Crystal, Symmetry, Case, Functional, Total magnetic moment per atom [μB per atom], observed
MnFePdNi, P4mm, -, PBEsol, 1.8, -
orthorhombic ZrCoH3 (zirconium cobalt hydride), Cmcm, biaxially strained by +1.5% in the (001) plane, PBEsol, 0.1, -
monoclinic MnI2 (manganese(II) iodide), C2/m, uniaxially strained by +1.2% along [010], LDA, 0.0, -
tetragonal CrTaN2, P4/mmm, biaxially strained by +1.5% in the (001) plane, HSE06, 0.7, -
orthorhombic CrW2S6O3, Cmmm, -, HSE06, 0.2, -
hexagonal VMoTe4, P-6m2, biaxially strained by -1.5% in the (0001) plane, PBEsol, 0.1, -
orthorhombic Sn7Ni2Os, Fmm2, -, PBE, 0.0, -
Cr4GeS8, F-43m, on the lattice of V4GeS8, PBE, 0.8, -
L12-ordered PtFe3, -, -, PBEsol, 2.0, "saturation moment per atom 2.2 μB (Cu3Au (L1_2) type, ordered, extrapolated to 0 K, magnetization)"
MoReTe4, P-6m2, -, PW91, 0.1, -
CsFe3F10, Pma2, -, r²SCAN, 0.0, -
CrInF5, Immm, -, PBEsol, 0.6, -